Computed values

Q: What does DFT (PBEsol) give for the band of the antisymmetric Mo-O stretch of O bonded to Mo (one mode per cell) at the reacting site after the step N-H* + MoO2Cl2 → N-MoO2Cl* + HCl on Si(100)-(2×1) with coadsorbed NH₂ and H (one pair per dimer, all NH₂ along one edge of the dimer row) (1.2 nm² cell) (remark: the product may have lower forms)?
A: The harmonic normal-mode frequency is 943 cm^-1.

Q: What does DFT (PBEsol) give for the band of the rock of NH2 bonded to Hf (one mode per cell) at the reacting site after the step O-HfCl3* + NH3 → O-HfCl2(NH2)* + HCl (earlier: HfCl4 binds at O-H and loses Cl as HCl) on α-cristobalite SiO₂(101) slab bearing 4.9 single silanols (≡Si-OH) per square nanometer of surface (1.6 nm² cell) (remark: such values missed their lab check in r2SCAN+rVV10; the product may have lower forms)?
A: The harmonic normal-mode frequency is 596 cm^-1.